1. hexagonal Hf₃N₄Y (space group P6₃/mmc), species: N2: r2SCAN decomposition energy per N₂ released 6.93 eV per molecule, relative mass loss Δm/m0 for the first N₂ release step 1.4 %
2. orthorhombic GeIn₂N₄Zn (space group Pmn2₁), species: N2, start: crystal: r2SCAN (remark: the crystal is unstable) decomposition energy per N₂ released 0.23 eV per molecule